ScHfSb (P4/nmm, no. 129) by DFT-PBEsol -> ρ0 × λ (∥ c) 39.85 10⁻¹⁶ Ω m²
LaZnGe2Si (I4mm, no. 107) by DFT-r2SCAN -> ρ0 × λ (∥ c) 67.33 10⁻¹⁶ Ω m²
Nb2Si (P63/mmc, no. 194) by DFT-PBEsol -> ρ0 × λ (∥ c) 11.71 10⁻¹⁶ Ω m²
In2PtAg (P4/mmm, no. 123) by DFT-r2SCAN -> ρ0 × λ (∥ c) 11.58 10⁻¹⁶ Ω m²
SrZnPdGe2 (I-4m2, no. 119), fixed SrMgPdGe2 cell by DFT-PBEsol -> ρ0 × λ (∥ c) 15.26 10⁻¹⁶ Ω m²
Y2TaNbSi2 (P-4m2, no. 115) by DFT-r2SCAN -> ρ0 × λ (∥ c) 13.63 10⁻¹⁶ Ω m²
TiAlB4 (P6/mmm, no. 191), 1/1 superlattice by DFT-r2SCAN -> ρ0 × λ (∥ c) 9.430 10⁻¹⁶ Ω m²
MgLaZnIn2 (I4mm) by DFT-r2SCAN -> ρ0 × λ (∥ c) 37.23 10⁻¹⁶ Ω m²
CoAuIn3 (P3m1, no. 156), P = 6 GPa by DFT-r2SCAN -> ρ0 × λ (∥ c) 31.10 10⁻¹⁶ Ω m²
ZrNiGe (P4/nmm, no. 129) by DFT-r2SCAN -> ρ0 × λ (∥ c) 43.11 10⁻¹⁶ Ω m²
Pd5Sn (R32, no. 155) by DFT-r2SCAN -> ρ0 × λ (∥ c) 18.35 10⁻¹⁶ Ω m²
TiMoRu (P4/nmm, no. 129) by DFT-r2SCAN -> ρ0 × λ (∥ c) 22.74 10⁻¹⁶ Ω m²
Sc3Ir2Cu (P4/mmm, no. 123) by DFT-PBEsol -> ρ0 × λ (∥ c) 11.56 10⁻¹⁶ Ω m², ν (Hill average) 0.297, longitudinal acoustic velocity (polycrystalline average) 4.869 km s⁻¹, aggregate shear-wave velocity VS 2.616 km s⁻¹, Debye temperature (elastic) 342.4 K
YRh3B2 (P6/mmm, no. 191) by DFT-PBEsol -> ρ0 × λ (∥ c) 5.679 10⁻¹⁶ Ω m²
YRh3Al2 (P6/mmm, no. 191), fixed YCu3Al2 cell by DFT-PBEsol -> ρ0 × λ (∥ c) 5.903 10⁻¹⁶ Ω m²
Y2S (P4/nmm), on the lattice of Sc2S by DFT-PBEsol (remark: doubtful: two programs disagree under PBEsol) -> ρ0 × λ (∥ c) 17.10 10⁻¹⁶ Ω m²
SrCaAu2Al2 (P-3m1, no. 164), fixed SrCaAu2Ga2 cell by DFT-r2SCAN -> ρ0 × λ (∥ c) 28.58 10⁻¹⁶ Ω m²
MgLaCu2Ge2 (P-3m1, no. 164), fixed MgLaPd2Ge2 cell by DFT-r2SCAN -> ρ0 × λ (∥ c) 14.85 10⁻¹⁶ Ω m²
Lu3TeS2 (P-3m1), on the lattice of La3TeS2 by DFT-PBEsol -> ρ0 × λ (∥ c) 21.60 10⁻¹⁶ Ω m²
Zr3NbAg2 (P4/mmm) by DFT-PBEsol -> ρ0 × λ (∥ c) 16.57 10⁻¹⁶ Ω m²
LaRu2GeSi (I4mm, no. 107) by DFT-r2SCAN -> ρ0 × λ (∥ c) 10.32 10⁻¹⁶ Ω m²
Ag4CuSi (P4/mmm, no. 123) by DFT-r2SCAN -> ρ0 × λ (∥ c) 13.79 10⁻¹⁶ Ω m²
LaRhGe (I41md, no. 109) by DFT-r2SCAN -> ρ0 × λ (∥ c) 37.28 10⁻¹⁶ Ω m²
HfNiGe (P63mc, no. 186) by DFT-r2SCAN -> ρ0 × λ (∥ c) 72.41 10⁻¹⁶ Ω m²
MoAgNi2 (I4/mmm, no. 139) by DFT-r2SCAN -> ρ0 × λ (∥ c) 11.39 10⁻¹⁶ Ω m²
ScZrRuAu (P4mm, no. 99) by DFT-r2SCAN -> ρ0 × λ (∥ c) 8.504 10⁻¹⁶ Ω m²
TiZn3 (P4/mmm, no. 123) by DFT-PBEsol -> ρ0 × λ (∥ c) 13.73 10⁻¹⁶ Ω m²
MgMo2Au3 (P4/mmm, no. 123), fixed MgMo2Rh3 cell by DFT-r2SCAN -> ρ0 × λ (∥ c) 21.72 10⁻¹⁶ Ω m²
V3ZnCu (I4mm) by DFT-r2SCAN -> ρ0 × λ (∥ c) 21.45 10⁻¹⁶ Ω m²
AgCuAl (P-3m1, no. 164), fixed PtCuAl cell by DFT-r2SCAN -> ρ0 × λ (∥ c) 11.89 10⁻¹⁶ Ω m²
Mo3GeSi2 (P4/mmm) by DFT-PBEsol -> ρ0 × λ (∥ c) 6.509 10⁻¹⁶ Ω m²
CoNiCuAl3 (P3m1) by DFT-r2SCAN -> ρ0 × λ (∥ c) 14.84 10⁻¹⁶ Ω m²